## PdSeBr [C2/m]
hybrid DFT (HSE06) results
theoretical band gap: 1.42 eV

## Ba3ZnSe4 [R-3c]
DFT (r2SCAN) results
theoretical band gap: 2.17 eV